- TiPtSi (F-43m), electrons: r2SCAN + SOC (remark: The undoped crystal's own electrons and holes change the coefficient by 10 μV/K or more up to 10¹⁸ per cm³ at 900 K, and the second set's often at heavier doping and lower temperature too. Those values hang on the gap, and on giving electrons and holes the same relaxation time. HSE06 gives these bands a gap of 1.55 eV) S at carrier concentration 1e+18 cm⁻³ and T = 600 K -620 μV/K, S at carrier concentration 1e+19 cm⁻³ and T = 600 K -423 μV/K, S at carrier concentration 1e+20 cm⁻³ and T = 600 K -232 μV/K, S at carrier concentration 1e+21 cm⁻³ and T = 600 K -85 μV/K
- LaInGeS₄ (P2₁), n-type conduction: r2SCAN + SOC S at carrier concentration 1e+18 cm⁻³ and T = 600 K -650 μV/K, S at carrier concentration 1e+19 cm⁻³ and T = 600 K -452 μV/K, S at carrier concentration 1e+20 cm⁻³ and T = 600 K -256 μV/K, S at carrier concentration 1e+21 cm⁻³ and T = 600 K -72 μV/K
- ordered Cd₀.₈Zn₀.₂S (R3m), n-type conduction: HSE06 + SOC S at carrier concentration 1e+18 cm⁻³ and T = 600 K -364 μV/K, S at carrier concentration 1e+19 cm⁻³ and T = 600 K -178 μV/K, S at carrier concentration 1e+20 cm⁻³ and T = 600 K -57 μV/K
- Ag2Sc2HfS6 (P-31m), holes: HSE06 + SOC S at carrier concentration 1e+18 cm⁻³ and T = 600 K 684 μV/K, S at carrier concentration 1e+19 cm⁻³ and T = 600 K 487 μV/K, S at carrier concentration 1e+20 cm⁻³ and T = 600 K 297 μV/K, S at carrier concentration 1e+21 cm⁻³ and T = 600 K 110 μV/K
- RbYTe₂ (rubidium yttrium telluride) (P6₃/mmc), hole-type charge carriers: r2SCAN + SOC S at carrier concentration 1e+18 cm⁻³ and T = 600 K 536 μV/K, S at carrier concentration 1e+19 cm⁻³ and T = 600 K 339 μV/K, S at carrier concentration 1e+20 cm⁻³ and T = 600 K 150 μV/K, S at carrier concentration 1e+21 cm⁻³ and T = 600 K 53 μV/K
- Nb₉VO₂₅ (niobium vanadium oxide) (I-4), n-type conduction: HSE06 + SOC S at carrier concentration 1e+18 cm⁻³ and T = 600 K -634 μV/K, S at carrier concentration 1e+19 cm⁻³ and T = 600 K -435 μV/K, S at carrier concentration 1e+20 cm⁻³ and T = 600 K -237 μV/K, S at carrier concentration 1e+21 cm⁻³ and T = 600 K -64 μV/K
- Bi₃AsS₆ (P2₁/m), n-type conduction: HSE06 + SOC S at carrier concentration 1e+18 cm⁻³ and T = 600 K -523 μV/K, S at carrier concentration 1e+19 cm⁻³ and T = 600 K -326 μV/K, S at carrier concentration 1e+20 cm⁻³ and T = 600 K -140 μV/K, S at carrier concentration 1e+21 cm⁻³ and T = 600 K -30 μV/K
- ordered MgSn₀.₅Si₀.₅As₂ (I-4), n-type conduction: HSE06 + SOC S at carrier concentration 1e+18 cm⁻³ and T = 600 K -479 μV/K, S at carrier concentration 1e+19 cm⁻³ and T = 600 K -303 μV/K, S at carrier concentration 1e+20 cm⁻³ and T = 600 K -186 μV/K, S at carrier concentration 1e+21 cm⁻³ and T = 600 K -90 μV/K
- BaMg₂(AsO₄)₂ (R-3), hole-type charge carriers: r2SCAN + SOC S at carrier concentration 1e+18 cm⁻³ and T = 600 K 788 μV/K, S at carrier concentration 1e+19 cm⁻³ and T = 600 K 590 μV/K, S at carrier concentration 1e+20 cm⁻³ and T = 600 K 393 μV/K, S at carrier concentration 1e+21 cm⁻³ and T = 600 K 203 μV/K
- Sr₂SnSbP (P2₁/m), hole-type charge carriers: r2SCAN + SOC (remark: The undoped crystal's own electrons and holes change the coefficient by 10 μV/K or more up to 10¹⁸ per cm³ at 600 K and up to 10¹⁹ at 900 K, and the second set's often at heavier doping and lower temperature too. Those values, of which some even have their sign reversed, hang on the gap, and on giving electrons and holes the same relaxation time. r2SCAN usually makes a gap too narrow. HSE06 gives these bands a gap of 0.83 eV) S at carrier concentration 1e+18 cm⁻³ and T = 600 K 545 μV/K, S at carrier concentration 1e+19 cm⁻³ and T = 600 K 466 μV/K, S at carrier concentration 1e+20 cm⁻³ and T = 600 K 268 μV/K, S at carrier concentration 1e+21 cm⁻³ and T = 600 K 69 μV/K
- HgIn₂Se₄ (mercury indium selenide) (I-4), n-type conduction: HSE06 + SOC S at carrier concentration 1e+18 cm⁻³ and T = 600 K -329 μV/K, S at carrier concentration 1e+19 cm⁻³ and T = 600 K -151 μV/K, S at carrier concentration 1e+20 cm⁻³ and T = 600 K -47 μV/K
- SrGe3S4 (Pm), electrons: r2SCAN + SOC (remark: The undoped crystal's own electrons and holes change the coefficient by 10 μV/K or more up to 10¹⁸ per cm³ at 900 K, and the second set's often at heavier doping and lower temperature too. Those values hang on the gap, and on giving electrons and holes the same relaxation time. r2SCAN usually makes a gap too narrow. HSE06 gives these bands a gap of 1.19 eV) S at carrier concentration 1e+18 cm⁻³ and T = 600 K -492 μV/K, S at carrier concentration 1e+19 cm⁻³ and T = 600 K -295 μV/K, S at carrier concentration 1e+20 cm⁻³ and T = 600 K -108 μV/K